| Crystal | System | Theory | Shortest Al-Si distance [Å] | Bader charge of the Al solute [e] | Expansion normal to the boundary, relative to the clean one [Å] |
|---|---|---|---|---|---|
| aluminum incorporated on the molybdenum sublattice at the [1-10]-axis (112) symmetric tilt grain boundary of C11b-phase MoSi2 | solute coverage 4.89 atoms/nm² | DFT (r2SCAN) | 2.67 | 1.55 | 0.39 |